DFT results

La2OSe2 [P21/c, #14] was studied in r2SCAN, where its net spin moment equals 0.00 μB/atom.
Within the study of doping limits (r2SCAN, against HSE06's band edges), Ga2SnTe [I-42d] is found to have an n-type Fermi-level pinning position below the conduction band edge of 0.05 eV and an E_pin(p-type) − E_VBM of -0.13 eV.
Al7In24BiN32 [P1, #1] was studied in HSEsol, where its atomic volume equals 14.0 Å3/atom.
The (310) surface of Y5Ge2O12 [C2/m, #12] was studied in r2SCAN, where its surface energy σ equals 1.09 J/m^2.
Within r2SCANh, Ca3Bi2Ge3O12 [Ia-3d] is found to have a calculated bandgap of 4.06 eV.
Within r2SCAN, a neutral Mg vacancy in MgS [F-43m] (Mg-rich) is found to have an E_f of 6.79 eV.
Within r2SCAN, the (0001) surface of Nb5Ge3B [P63/mcm] is found to have a surface energy σ of 2.13 J/m^2.
The (20-25) surface of Au6Pd [R-3m, #166] was studied in r2SCAN, where its surface energy σ equals 1.16 J/m^2.
V2Mg2BaO8 [I41/acd, #142] was studied in r2SCAN+U, where its calculated minimum vertical gap between the valence and conduction bands equals 4.07 eV.
Within r2SCAN, BaAl2O4 [P21/c] is found to have a bulk elastic modulus of 91 GPa.
The (131) surface of Ta5TiC6 [C2/m, #12] was studied in r2SCAN, where its WF equals 3.53 eV.
Within r2SCAN+rVV10, Bi7TaSb24Se48 [Cm] is found to have an atomic volume of 28.3 Å3/atom.
TaLi5O5 [C2/m, #12] was studied in r2SCAN, where its atomic volume equals 9.7 Å3/atom.
Within r2SCAN+rVV10, PdCd4Ag8Ge3Te12Se4 [Cm, #8] is found to have a theoretical density of 6.06 g/cc, an E_hull (compound itself excluded from the hull) of 86 meV per atom, a cohesive energy of 2.91 eV/atom and a total DOS at the Fermi energy of 0.21 per eV per atom.
Ni2Nd5Sb [I4/mcm, #140] was studied in r2SCAN, where its theoretical density equals 7.46 g/cc, its E_hull (compound itself excluded from the hull) equals 33 meV per atom and its total DOS at the Fermi energy equals 0.81 per eV per atom.
Within HSE06, ordered Hf0.5Zr0.5O2 [P-4m2, #115] is found to have a calculated bandgap of 5.96 eV.